{"formula": "In2Ga3P5", "sg": "R3m, rhombohedral", "xc": "DFT-PBEsol", "remark": "without LO-TO splitting", "highest Γ-point phonon frequency [cm⁻¹]": 373}
{"formula": "GaAl2As3", "sg": "I-4m2, tetragonal", "case": "-1.2% equibiaxial strain in (110)", "xc": "DFT-PBEsol", "remark": "without LO-TO splitting", "highest Γ-point phonon frequency [cm⁻¹]": 386}